r2SCAN+rVV10 predicts that the band of the antisymmetric Si-O stretch of O bonded to two Si (one mode per cell) at the reacting site after the step O-H* + SiMe2(NMe2)2 → O-SiMe(NMe2)2* + CH4 on hydroxylated (101) face of α-cristobalite SiO₂ with 4.9 OH nm⁻² present as single silanols (cell area 1.6 nm²) (remark: the product may have lower forms) has a mean length of the stretching bonds of 1.617 Å, a Cartesian force constant between the bond's two atoms (along the bond) of 26.4 eV/Å² and a share of the named motion in the band of 77 %.